Computed values

According to r2SCAN + SOC + Boltzmann transport with a constant relaxation time, YZnSn (P63/mmc) (r2SCAN-optimized geometry) (remark: the same calculation in r2SCAN missed its lab check on Hall coefficients for a constant mean free path) has an ordinary Hall coefficient R0 at 295 K in a weak field parallel to a (negative for electron-like carriers) of -9.03 ×10⁻¹⁰ m³/C, a normal Hall coefficient at 295 K in a weak magnetic field parallel to c (negative for n-type conduction) of 10.4 ×10⁻¹⁰ m³/C and a direction-averaged initial slope dρ_H/dB of the ordinary Hall resistivity at 295 K (negative if electron-like) of -2.55 ×10⁻¹⁰ m³/C.
At the PBEsol level, Sc substituting for Al at the Σ11 (113)[1-10] symmetric tilt grain boundary in L12 Al3Sc (one antisite atom per 1.11 nm²) (remark: not checked against measurements) shows a segregation energy at the free surface minus that at the interface per antisite atom (both negative if bound), for the most stable site on either fracture surface of -0.38 eV.
According to PBEsol ΔSCF on r2SCAN+rVV10 geometries, a surface Co atom (bonded to 7 Si, and to Ti of the adsorbate; 0.5 Å below the adsorbate-free surface's top heavy atom) beside intact adsorbed TiF4 on bare CoSi2(111), ending in a Si-Co-Si trilayer (coverage 0.91 per nm²) (remark: its lab check passed, but had no case like this) has a cobalt 2p3/2 core-electron binding energy shift (ΔCEBE) from the same level in the substrate of 0.19 eV.
According to r2SCAN+rVV10, ferroelectric orthorhombic (Pca2_1) Hf0.5Zr0.5O2(001) sandwiched between NbN(110) electrodes under short-circuit conditions (abrupt monodomain MFM stack, ordered alloy of 8 cation layers, rs-NbN strained to the ferroelectric's lattice, P with respect to cubic fluorite) (remark: the same calculation in HSE06 missed its lab check) has a Φn (P pointing away from the interface) of 1.77 eV, an electron Schottky barrier height with polarization pointing toward the interface of 0.43 eV, a p-type SBH (polarization away from the interface) of 2.82 eV and a p-type Schottky barrier with polarisation pointing towards the interface of 4.17 eV.
At the RPBE//rev-vdW-DF2 level, the reaction Ir(C2H4)2(Cp)* + H* → Ir(C2H4)2* + CpH* on Ir(111) (remark: the path may rise further; only an estimate, as no saddle converged) shows a reaction barrier referenced to the separately adsorbed reactants of 1.54 eV.
At the optB88-vdW//r2SCAN+rVV10 level, the reaction AlMe3 → AlMe2* + Me* (AlMe3 = trimethylaluminium) at a full inhibitor layer of acetic acid (bound by AcOH → C2H3O2* + ½ H2; 7.4 per nm²), less one molecule per cell, on bare W(110) surface (surface cell area 1.48 nm²) (remark: not checked against measurements; the inhibitors move aside, over an unknown barrier) shows an energy of the adsorbed products relative to the separated reactants of 1.00 eV.
At the HSE06 on r2SCAN geometries level, a Zn atom (bonded to 4 O at 1.87 to 2.08 Å) in amorphous InGaZnO4 (cooled at 3 K/ps) (defect-free, quenched sample 5) (remark: such values missed their lab check; a learned potential made the glass) shows a ⁶⁷Zn NMR quadrupolar coupling parameter C_Q of -28.8 MHz.
At the r²SCAN level, an interstitial Li atom (Li_i) in ordered Hf0.5Zr0.5O2 (Pc) (ordered alloy, lowest-energy configuration along the migration path) (remark: a rival form or path lies close; not checked against measurements) shows a lowest eigenvalue of the elastic dipole tensor in charge state +1, with the Fermi level at the VBM (positive for lattice expansion) of 3.0 eV, an elastic dipole P_mid (intermediate eigenvalue, positive for outward expansion of the crystal), charge +1, EF = VBM of 4.4 eV and a largest elastic dipole eigenvalue at charge +1, Fermi energy at the valence-band maximum (positive if the lattice expands) of 11.5 eV.
At the transition-state theory on r2SCAN+rVV10 level, the reaction O-H* + Ge2H6 → O-GeH3* + GeH4 on methylated amorphous SiO2 (a model of SiOCH), with 2.8 Si-CH3 and 1.4 OH per nm² (1.45 nm² cell, gas at 10 Pa) (remark: this method missed its lab check on sticking probabilities; one patch of a glass that a learned potential made; the slab may have a lower form; with estimated vibrations) shows a base-10 logarithm of the per-site net rate in s⁻¹ at 150 °C, assuming no competing reactions of -19.4, a base-10 logarithm of the per-site net rate in s⁻¹ at 250 °C, assuming no competing reactions of -15.6, a base-10 logarithm of the per-site net rate in s⁻¹ at 350 °C, assuming no competing reactions of -13.0 and a base-10 logarithm of the per-site net rate in s⁻¹ at 450 °C, assuming no competing reactions of -11.1.
At the HSE06 on r2SCAN geometries level, an O atom (bonded to 1 In, 1 Ga and 1 Zn at 1.87 to 2.10 Å) in amorphous phase of In-Ga-Zn-O with 2:1:1 cation stoichiometry (undefected host, quenched structure no. 2) (remark: such values missed their lab check; a learned potential made the glass) shows a C_Q(¹⁷O) of 4.86 MHz.
At the r2SCAN+rVV10 level, the band of the bend of SiH bonded to Si (mixed with the bend of SiH bonded to three Si; one mode per cell) at the reacting site after the step SiH2CH3* → SiH* + CH4(g) (at two bonded surface atoms (Si-SiH2CH3 and Si-H)) on otherwise hydrogen-covered silicon (110) face (1.3 nm² surface cell) (remark: the product may have lower forms) shows an ω_harm of 624 cm-1 and a harmonic frequency with H replaced by D of 457 cm-1.
According to rev-vdW-DF2, the reaction Rh(acac)(cod)* → Rh(cyclo[CH2CH2CHCHCH2CHCHCH])(acac)* + H* on Rh(111) precovered with 5.1 H per nm² (1.57 nm² cell, acac: acetylacetonate, cod: 1,5-cyclooctadiene) (remark: this method missed its lab check on clean surfaces' barriers; it binds differently on the clean surface) has a coverage-induced shift of the transition-state energy from its clean-surface value, both relative to the gas phase of 0.21 eV.
According to ωB97M-V/SMD//B3LYP-D4, the acid-hydrolytic rupture of the Si–N linkage of Si(NH2)2F-N(SiH3)2 (a molecular model of silicon nitride) by H3O⁺ in aqueous media (extra explicit waters: 3, etchant: 1 M, mechanism: associative) (remark: this method missed its lab check; probably overstates the barrier, as another protonated group would leave first; ωB97M-V's Si-N barriers are far below those from measured etch rates) has an electronic part (gas phase) of the Gibbs activation barrier at 25 °C of 79.8 kJ mol⁻¹, a continuum solvation contribution to ΔG‡ at 25 °C of -44.9 kJ mol⁻¹, a ZPE contribution to ΔG‡ at 25 °C of -3.1 kJ mol⁻¹, a thermal enthalpy contribution to ΔG‡ at 25 °C of -9.2 kJ mol⁻¹ and an entropy term (-TΔS) of the free energy barrier at 25 °C of 23.5 kJ mol⁻¹.
According to r2SCAN + Landauer transport, the Σ13 (510)[001] symmetric tilt grain boundary in CsCl-type RhAl (remark: this method missed its lab check on pure metals' clean boundaries) has a Sharvin-corrected specific resistance of 2.93 fΩ m², an average electron reflection coefficient of 57.6 % and a Landauer conductance per unit area of 0.1964 ×10¹⁵ S/m².
According to r2SCAN+rVV10, magnesium and tantalum co-doped zinc blende AlN, 8.33 at.% Mg and 4.17 at.% Ta on the cation sublattice (σ = 0, single SQS configuration, Al42Mg4Ta2N48) has a cell volume normalized per cation site of 21.48 Å³.
According to LDA on r2SCAN+rVV10 geometries, a freestanding ZrO2 membrane with (100) faces and 6 cation layers, derived from the antipolar orthorhombic Pbca polymorph (reference cell for hkl: 10.1 × 5.3 × 5.1 Å, adsorbate loading per face: 2 NH3 per 27 Å²) (remark: not checked against measurements; sensitive to the arrangement of H) has a size of the vacuum-level shift from one face to the other of 0.00 eV.
At the PBE0-D3(BJ)//ωB97X-D3(BJ) level, the reaction CuCl(C2H4)(g) + e⁻ → Cu(C2H4)⁺(g) + Cl(g) + 2e⁻ (remark: not checked against measurements) shows a thermochemical threshold at 0 K of 11.02 eV.
At the PBEsol level, anatase TiO2 with 2 In for Ti and 1 O vacancy in 12 formula units (lowest arrangement found, stress-free, space group P1, the ideal anatase cell's axes a ≤ b, single domain at 0 K and fixed strain) (remark: the same calculation in r2SCAN+rVV10 missed its lab check) shows an effective dielectric constant along the a axis over a ±1 MV/cm field range of 40.9, a change in a-axis polarization from 0 to 1 MV/cm for the field polarity with the smaller response of 3.45 μC/cm², an energy storage density at 1 MV/cm along the a axis, in the stiffer sense of 1.70 J/cm³, an induced dipole moment per unit volume along a at 1 MV/cm (softer bias polarity) of 3.62 μC/cm² and an energy storage density at 1 MV/cm along the a axis, in the softer sense of 1.81 J/cm³.
According to r²SCAN, a Ga atom (neighbours O at 1.83, 1.83, 1.90 and 1.90 Å; nearest metal Zn at 3.07 Å; 7.18 Å from the defect) at an O vacancy holding one H (charge 0; as H on metal; the missing O was bonded to 1 Ga and 3 Zn; nearest metals Zn at 2.0 Å, Zn at 2.0 Å, Ga at 2.0 Å, Zn at 2.1 Å and Zn at 3.6 Å) in amorphous Ga-Zn oxide (Ga:Zn = 1:1) (remark: not checked against measurements; a learned potential made the glass; this method's Ga and In couplings were 30 to 70% too small in two measured radicals; the isotropic part lacks core polarization; this form is never the stable one in HSE06) has an isotropic average Tr(A)/3 of the ⁶⁹Ga hyperfine tensor of 98.0 MHz, a smallest-magnitude principal value of the ⁶⁹Ga hyperfine tensor of 93.0 MHz, a ⁶⁹Ga hyperfine principal value (intermediate in magnitude) of 94.0 MHz and a principal ⁶⁹Ga HFCC (largest in magnitude) of 106 MHz.
According to CCSD(T)//ωB97X-D3(BJ), the gas-phase dissociation AsH2(SH) → AsH(SH) + H (remark: not checked against measurements) has a bond dissociation energy (BDE) at 0 K of 2.88 eV.
According to PBEsol, adsorbed atomic F on the (100) surface of Cu (Fm-3m) (unreconstructed, with the step along [011], on the vicinal (9 -1 1) surface with terraces 11.4 Å wide, one F per 7.6 Å of step, with F in the terrace's middle, bonded to 2 Cu of the terrace) (remark: converged only to about 0.04 eV) has a work function minus that of the bare surface of 0.35 eV.
At the r2SCAN+rVV10 level, the reaction Si-N + NH3 → Si-NH2 + H-N of one molecule with one Si-N bond in amorphous SiOCN containing 11 atomic percent hydrogen (modeled as Si40O40N18C10H14) (single representative site, bond length 1.77 Å, nearest neighbors 1 O, 2 N and 1 C for the attacked Si and 3 Si for the leaving N, Si–N–Si angles of 107° and 122° with the breaking bond) (remark: barely checked against measurements; the glass is a bond-switching model; other bonds change too; probably about 0.2 eV too low, to judge by coupled cluster on molecules; includes the molecule's move from another atom, where it may react more easily; leaves out any barrier to the bond's final parting) shows a barrier height from the molecule's lowest-energy configuration adjacent to the bond of 1.99 eV.
At the HSE06+rVV10 on r2SCAN+rVV10 geometries level, In single atom + V_S(top) + V_S(bottom), nearest pair, in free-standing 1T-ZrS2 monolayer (remark: not checked against measurements; the empty opening is metastable; assumes that the spin changes freely) shows an activation energy for penetration of the sheet from the site where it lands of 1.08 eV.
According to HSE06-D3//r2SCAN+rVV10, AsH3 adsorbed on bare rutile-phase TiO2(110) (non-dissociative adsorption, θ = 0.87 nm⁻²) (remark: not checked against measurements; depends on the slab's thickness) has an adsorption energy (negative if bound) of -0.86 eV.